Calculated properties

AlCo<sub>7</sub>Nb<sub>3</sub>Ti in R3m by GGA-PBEsol -> E<sub>form</sub> -0.3 eV per atom
Pt<sub>5</sub>Mo in P-62m by GGA-PBEsol -> E<sub>form</sub> -0.2 eV per atom